With DFT (r2SCAN), we obtain for hexagonal Cu3Sn in P63/mmc, no. 194 an interband ε2 (3 eV) of 11 and an interband ε2 (5 eV) of 7.0.
With r²SCAN+rVV10 shifted to the HSE06 gap, we obtain for KNaBi2Cl8 in P2/m a refractive index at 589 nm (at 35° from a) of 1.90, a refractive index at 589 nm (along b) of 2.01 and a refractive index at 589 nm (at 39° from c) of 2.02.
Calculations on cubic HgCd7Te8 in F-43m, no. 216 with r²SCAN+SOC yield a r2SCAN gap with the coupling of 0.64 eV.
Calculations on TlZnScF6 in Imma with DFT (r2SCAN) yield a field gradient Vzz (Sc) of -2.01 ×10²¹ V/m², a field gradient's asymmetry (Sc) of 0.83, a quadrupole coupling size (Sc) of 10.7 MHz and a highest NQR line (Sc) of 2.12 MHz.